formula, space group, case, functional, remark, result
Ca3Ge2P4 (100), #14, "terminated by Ca (out of CaGe) over a half-occupied layer of P, Ge, 2 Ca, Ge (out of CaGe) and P", r2SCAN meta-GGA, -, unoccupied surface-state depth (Ec − Ess) 0.56 eV; mean of the two principal surface stresses (tension positive) 0.0 N/m
SnCuAgTe3 (001), #11, terminated by AgTe2 over Sn, r2SCAN+rVV10, -, out-of-plane displacement of outer silver atoms (positive away from the slab centre) -0.42 Å
AgCd2GaTe4, I-42m, "(001) surface, ending in half a plane of Cd over 2 Te", r2SCAN+rVV10, -, γ_surf 0.45 J m⁻²
alpha-quartz GeO2, #152, pair made of an interstitial hydrogen atom and an oxygen vacancy (H_i–V_O), HSE06 hybrid DFT, v_O–H_i(+3) may not be converged, "binding energy (V_O^{+2} + H_i^{+1} → (V_O-H_i)^{+3}, > 0 is attractive) -0.78 eV"
Ti2CaF10 (001), #5, "terminated by a half-occupied layer of F over F and TiF, from the bulk band edges", r2SCAN meta-GGA, -, electron affinity (EA) 5.60 eV
TeSeO4, #9, "oxygen vacancy (V_O), Wyckoff site 4a, x = 0.5, y = 0.25, z = 0.82", HSE06 hybrid DFT, -, (−2/−1) defect level above the top of the valence band 3.61 eV; (−2/−1) defect level below the bottom of the conduction band 0.58 eV
CuHoS2 (101), #62, terminated by S over Cu, r2SCAN meta-GGA, -, γ_surf 0.55 J m⁻²
RhEuSi3 (101), #107, terminated by Eu over Si, r2SCAN meta-GGA, -, work function Φ 2.17 eV
D022 VPd3, I4/mmm, "(001) surface, ending in 2 Pd over VPd and, on the other side, ending in VPd over 2 Pd", r2SCAN meta-GGA, -, average surface energy 1.88 J m⁻²; azimuthally averaged mean surface stress (tensile > 0) 1.5 N/m
BaAsSe3, #14, "substitutional iodine impurity at the selenium site (I_Se), 4e site at (0.36, 0.5, 0.27), most favorable growth conditions for the defect", r2SCAN+rVV10 with HSE06 band edges, -, E_form at the VBM (q = +1) 0.39 eV; E_form at the VBM (q = 0) 1.67 eV; E_form at the VBM (q = -1) 3.07 eV
Ni3Mg2P (01-12), #166, terminated by a half-occupied layer of NiP over Mg, r2SCAN meta-GGA, -, mean of the two principal surface stresses (tension positive) 1.5 N/m
CuIr2O6, P42/mnm, "(100) surface, ending in 3 O over CuIr2", r2SCAN meta-GGA, -, site-projected magnetic moment of the outermost Cu atoms 0.57 μ_B
CdCuAgSiTe4, #82, substitutional indium impurity at the cadmium site (In_Cd), r2SCAN+rVV10 with HSE06 band edges, -, zero-phonon transition energy for hole capture by the q = 0 defect 1.00 eV; lattice relaxation energy for hole capture by the 0 charge state 0.21 eV; average phonon energy ⟨ħω⟩ for hole trapping at a defect of charge 0 20 meV; Huang–Rhys factor (lower bound) for hole capture in the 0 charge state 10.3; classical activation energy for non-radiative capture of a hole by the defect with charge 0 0.76 eV; peak emission energy Eem for hole capture at charge 0 (if radiative) 0.80 eV
C12H12HoNaO12 (021), #20, "terminated by HO (out of CHO2) over O, a half-occupied layer of O, CO (out of CHO2) and C2H2", r2SCAN+rVV10, -, γ_surf 0.53 J m⁻²
PtNb2Te6, #12, -, r2SCAN+rVV10, -, E_exfol 22.9 meV/Å²; exfoliation energy 92 meV atom⁻¹; Fermi-level DOS of the isolated layer 0.21 per eV per atom; VB–CB overlap (monolayer) 0.60 eV; Φ_monolayer 4.79 eV
AlFe (110), #123, terminated by AlFe over AlFe, r2SCAN meta-GGA, -, γ_surf 1.80 J m⁻²
MgCaB14, #74, calcium vacancy (V_Ca), HSE06 hybrid DFT, -, (0/+1) defect level above the top of the valence band 0.28 eV; donor ionization energy (0/+1) 1.49 eV; acceptor ionization energy (−1/0) 0.75 eV; (−1/0) defect level below the bottom of the conduction band 1.02 eV; (−2/−1) defect level above the top of the valence band 1.21 eV; (−2/−1) defect level below the bottom of the conduction band 0.57 eV
corundum-type Ta2Mg4O9 (10-11), -, "terminated by O (out of 3 O) over Mg (out of Mg2Ta), O (out of 3 O), 2 O (out of 3 O), MgTa (out of Mg2Ta), 2 O (out of 3 O) and Mg2Ta, from the bulk band edges", HSE06 hybrid DFT, -, ionisation energy 7.93 eV
BeZn3Te4, #215, "interstitial zinc (Zn_i), at the allowed chemical potentials that minimize its formation energy", r2SCAN+rVV10 with HSE06 band edges, further charges may be stable, E_form at the VBM (q = +2) 0.50 eV; E_form at the VBM (q = +1) 1.56 eV; E_form at the VBM (q = 0) 2.90 eV; E_form at the VBM (q = -1) 5.46 eV; E_form at the VBM (q = -2) 7.93 eV; E_form at the VBM (q = -3) 10.96 eV
orpiment (As2S3), #14, "substitutional chlorine impurity at the sulfur site (Cl_S), site multiplicity 4, Wyckoff letter e, coordinates 0.06 0.71 0.12", r2SCAN+rVV10 with HSE06 band edges, -, emission bandwidth at 300 K for hole capture by a center of charge 0 0.45 eV
Sr2Zn2O2SeS, P3m1, "Fe on Zn's site, site 1c at 2/3 1/3 0.26", r2SCAN with HSE06 band edges, -, emission linewidth at 300 K for electron capture by the +1 charge state 0.44 eV
zincblende GaP, -, pair made of a phosphorus vacancy and a substitutional zinc impurity at the gallium site (V_P–Zn_Ga), r2SCAN meta-GGA, -, metastable (+1/+2) defect level above the top of the valence band 0.26 eV; metastable (0/+1) defect level above the top of the valence band 0.08 eV
CdMg2O3 (10-12), #164, terminated by CdMg2O3 over CdMg2O3, r2SCAN meta-GGA, -, unoccupied surface-state depth (Ec − Ess) 0.20 eV; mean of the two principal surface stresses (tension positive) 3.5 N/m
wurtzite AlN, P63mc, Zn on Al's site next to a vacancy of Al, PBE0, Zn_Al–v_Al can rearrange into a lower defect, acceptor ionization energy (−1/0) 1.93 eV; (−2/−1) defect level above the top of the valence band 2.67 eV; (−3/−2) defect level above the top of the valence band 3.33 eV
TaNTe, #166, -, r2SCAN+rVV10, -, E_exfol 21.0 meV/Å²; exfoliation energy 38 meV atom⁻¹; interlayer binding energy for an energetically more favourable stacking 21.6 meV/Å²; Fermi-level DOS of the isolated layer 0.27 per eV per atom; VB–CB overlap (monolayer) 0.65 eV
Cu2UO2(PO4)2, C2/m, "neutral P vacancy, P-rich", r2SCAN meta-GGA, -, defect formation energy (no ionic relaxation) 16.09 eV; ΔM_tot 1 μ_B
BiSe2, C2/m, "(31-2) surface, ending in Se over Se, Se and Bi, from the bulk band edges", HSE06 hybrid DFT, -, ionisation energy 5.32 eV
BaCu2GeS4, P3121, "N on S's site, site 6c at 0.09 0.76 0.5, in the growth that favours it most", r2SCAN with HSE06 band edges, -, formation energy with the Fermi level at midgap 2.44 eV
CsNaTe, P4/nmm, Na on Cs's site, r2SCAN+rVV10 with HSE06 band edges, -, unpaired-electron count n_unp at a net charge of +1 1; unpaired-electron count n_unp at a net charge of 0 0.00
NiFe2Br6Cl2, P-3, -, r2SCAN+U+rVV10, -, "net magnetic moment of the monolayer 8 μB per formula unit; single-layer thickness (outermost atoms, center to center) 8.79 Å; relaxation strain of the exfoliated layer 0.0 %; interlayer distance in the bulk crystal 8.92 Å; shortest interlayer contact 3.71 Å"
LaMnCuGe2, I-4m2, "(103) surface, ending in Cu over Ge", r2SCAN meta-GGA, -, work function Φ 3.84 eV
Sc2CF2, #164, "substitutional zirconium impurity at the scandium site (Zr_Sc), at the allowed chemical potentials that minimize its formation energy", r2SCAN+rVV10 with HSE06 band edges, -, formation energy with the Fermi level at midgap 0.11 eV